Calculated properties

amorphous In-Ga-Zn-O (In:Ga:Zn = 1:1:2), H atom (neighbours Zn at 1.77 Å (which has 3 O), In at 1.93 Å (4 O); nearest O at 2.65 and 2.70 Å) at an O vacancy holding one H (charge 0; as H on metal; the missing O was bonded to 2 In and 2 Zn; nearest metals In at 2.0 Å, Zn at 2.1 Å, In at 2.2 Å, Zn at 2.2 Å and Zn at 3.5 Å) by LAK on r²SCAN geometries (remark: not checked against measurements; a learned potential made the glass; this form is never the stable one in HSE06) => isotropic hyperfine coupling a_iso(¹H) 100 MHz, principal value of A(¹H) with the smallest magnitude 95.0 MHz, A_mid(¹H) (hyperfine principal value of intermediate magnitude) 96.0 MHz, ¹H hyperfine interaction along the principal axis of strongest coupling 109 MHz
amorphous In-Ga-Zn-O (In:Ga:Zn = 1:3:6), H that isn't a hydroxyl's at an O vacancy holding one H (charge 0; with one electron trapped on metals) by HSE06 on r²SCAN geometries (remark: not checked against measurements; a learned potential made the glass; such forms are almost never the stable ones; some sites may ionize in a larger cell) => mean ¹H Fermi contact hyperfine coupling across 28 sites 53 MHz, lowest of 28 site values of the isotropic ¹H hyperfine parameter 2.0 MHz, maximum isotropic ¹H hyperfine coupling constant over 28 sites 217 MHz, spread (1 s.d.) of the isotropic hyperfine constant a_iso of ¹H among 28 sites 62 MHz, A_iso, ¹H (mean, 9 sites bonded to 1 Ga and 1 Zn) 44 MHz
amorphous Ga2O3, H atom (neighbours Ga at 1.67 Å (which has 3 O), Ga at 1.97 Å (4 O); nearest O at 2.50 and 2.51 Å) at an O vacancy holding one H (charge 0; as H on metal; the missing O was bonded to 3 Ga; nearest metals Ga at 1.5 Å, Ga at 1.7 Å, Ga at 2.7 Å, Ga at 2.8 Å and Ga at 3.4 Å) by DFT-r2SCAN (remark: not checked against measurements; a learned potential made the glass; this form is never the stable one in HSE06) => isotropic hyperfine coupling a_iso(¹H) 164 MHz, principal value of A(¹H) with the smallest magnitude 158 MHz, A_mid(¹H) (hyperfine principal value of intermediate magnitude) 160 MHz, ¹H hyperfine interaction along the principal axis of strongest coupling 175 MHz
amorphous In-Ga-Zn-O (In:Ga:Zn = 1:4:1), H atom (neighbours Ga at 1.64 Å (which has 3 O), In at 2.20 Å (5 O); nearest O at 2.59 and 2.75 Å) at an O vacancy holding one H (charge 0; as H on metal; the missing O was bonded to 1 In and 2 Ga; nearest metals Ga at 1.7 Å, Ga at 1.9 Å, In at 2.4 Å, Ga at 3.4 Å and Zn at 3.5 Å) by LAK on r²SCAN geometries (remark: not checked against measurements; a learned potential made the glass; it may ionize in a larger cell; this form is never the stable one in HSE06) => isotropic hyperfine coupling a_iso(¹H) 106 MHz, principal value of A(¹H) with the smallest magnitude 99.0 MHz, A_mid(¹H) (hyperfine principal value of intermediate magnitude) 101 MHz, ¹H hyperfine interaction along the principal axis of strongest coupling 116 MHz
amorphous In-Ga-Zn-O (In:Ga:Zn = 2:1:1), H atom (neighbours In at 2.01 Å (which has 5 O), In at 2.25 Å (4 O), In at 2.28 Å (4 O); nearest O at 2.65 and 2.74 Å) at an O vacancy holding one H (charge 0; as H on metal; the missing O was bonded to 3 In and 1 Zn; nearest metals In at 2.0 Å, In at 2.1 Å, In at 2.4 Å, Zn at 2.5 Å and Zn at 3.5 Å) by DFT-r2SCAN (remark: not checked against measurements; a learned potential made the glass; it may ionize in a larger cell; this form is never the stable one in HSE06) => isotropic hyperfine coupling a_iso(¹H) 171 MHz, principal value of A(¹H) with the smallest magnitude 165 MHz, A_mid(¹H) (hyperfine principal value of intermediate magnitude) 166 MHz, ¹H hyperfine interaction along the principal axis of strongest coupling 181 MHz
InGaZnO4 in a low-density amorphous state at 4.75 g/cm³, H atom (no metal; nearest O at 2.91 and 3.33 Å; H at 0.747 Å) at an O vacancy with two H 3.0 Å away (charge +1; as H2; the missing O was bonded to 1 Ga and 2 Zn; the metals nearest to the vacant site are Ga at 1.8 Å, Zn at 2.6 Å, Zn at 2.8 Å, In at 3.1 Å and Ga at 3.7 Å) by HSE06 on r²SCAN geometries (remark: not checked against measurements; a learned potential made the glass; the structure isn't a minimum in HSE06; this form is never the stable one in HSE06) => isotropic hyperfine coupling a_iso(¹H) 2.6 MHz, principal value of A(¹H) with the smallest magnitude 1.0 MHz, A_mid(¹H) (hyperfine principal value of intermediate magnitude) 1.5 MHz, ¹H hyperfine interaction along the principal axis of strongest coupling 5.3 MHz
amorphous Ga-Zn oxide (Ga:Zn = 1:5), H atom (neighbours Ga at 1.64 Å (which has 3 O), Ga at 1.73 Å (3 O); nearest O at 2.31 and 2.55 Å) at an O vacancy holding one H (charge 0; as H on metal; the missing O was bonded to 2 Ga and 1 Zn; nearest metals Ga at 1.9 Å, Ga at 2.1 Å, Zn at 2.5 Å, Zn at 2.8 Å and Zn at 2.8 Å) by HSE06 on r²SCAN geometries (remark: not checked against measurements; a learned potential made the glass; it may ionize in a larger cell; this form is never the stable one in HSE06) => isotropic hyperfine coupling a_iso(¹H) 4.3 MHz, principal value of A(¹H) with the smallest magnitude 3.2 MHz, A_mid(¹H) (hyperfine principal value of intermediate magnitude) 3.5 MHz, ¹H hyperfine interaction along the principal axis of strongest coupling 6.3 MHz